According to DFT-r2SCAN, Li<sub>2</sub>Fe<sub>2</sub>TeO<sub>6</sub> (C2/m, #12) has a calculated E<sub>CBM</sub> − E<sub>VBM</sub> over the mesh k-points only (may exceed the true E<sub>g</sub>, taken as 0 if below 0.1 eV) of 0.00 eV.
According to PBE+U, Na<sub>8</sub>MnO<sub>6</sub> (P6<sub>3</sub>cm, #185) has a calculated E<sub>CBM</sub> − E<sub>VBM</sub> over the mesh k-points only (may exceed the true E<sub>g</sub>, taken as 0 if below 0.1 eV) of 0.81 eV.